oxygen at an interstitial site near the junction of monoclinic-phase HfO₂(001) and amorphous SiO₂, located 5.2 Å inside the amorphous SiO₂ layer from interface 2, coordinated by 1 O + 2 Si at charge +1 and by 2 Si at charge -2
functional: HSE
remark: one site in one model; this method missed its lab check
17O isotropic hyperfine interaction at the main spin-bearing atom, charge state -1: -50.9 MHz

oxygen vacancy with an added nitrogen atom near the interface of amorphous SiO₂ deposited on β-Ga₂O₃(-201), 1.0 Å into β-Ga₂O₃ from interface 1
functional: HSE
remark: one site in one model; the defect moves or rebonds away from this site; this method missed its lab check
17O isotropic hyperfine interaction at the main spin-bearing atom, charge state +3: -36.5 MHz

interstitial O near the interface of amorphous HfO2 on amorphous Al2O3, 1.8 Å into the amorphous HfO2 from interface 1, bonded to 2 Al + 1 O at charge +2, bonded to 4 Al at charge -2
functional: HSE
remark: one site in one model; its depth differs with its charge; this method missed its lab check
17O isotropic hyperfine interaction at the main spin-bearing atom, charge state -1: -55.8 MHz

In_Hf near the a-HfO₂/a-In₂O₃ interface, a-HfO₂ side, 2.2 Å from interface 1, site with 6 O nearest neighbors
functional: HSE
remark: one site in one model; this method missed its lab check
17O isotropic hyperfine interaction at the main spin-bearing atom, charge state 0: -50.8 MHz

Ga_Si near the a-SiO₂/a-InGaZnO₄ interface, a-SiO₂ side, 0.1 Å from interface 1, site with 4 O nearest neighbors
functional: HSE
remark: one site in one model; this method missed its lab check
17O isotropic hyperfine interaction at the main spin-bearing atom, charge state 0: -26.1 MHz